Crystal & Case & Method & Hirshfeld charge on the Ru in the first product [e] & C-H distance (new bond in the second product) [Å] & C-H Mayer bond order (new bond in the second product) & Hirshfeld charge on the C in the second product [e] \\
\hline
Ru(cymene)(chd) + CH$_{3}$ → Ru(cyclo[C(CH(CH$_{2}$)(CH$_{3}$))CHCHC(CH$_{3}$)CHCH])(chd) + CH$_{4}$ (gas-phase abstraction) & chd: 1,3-cyclohexadiene, cymene: p-cymene & ωB97X-D3(BJ) & 0.32 & 1.10 & 1.00 & -0.17 \\